First-principles data

crystal; space group; case; theory; remark; defect formation energy [eV]
Hf4CN2; I4/mmm; neutral missing Hf atom (5-fold site), 35-atom cell, from the pure elements; DFT-PBE; doubtful: it includes the strain energy of another functional's geometry; 4.08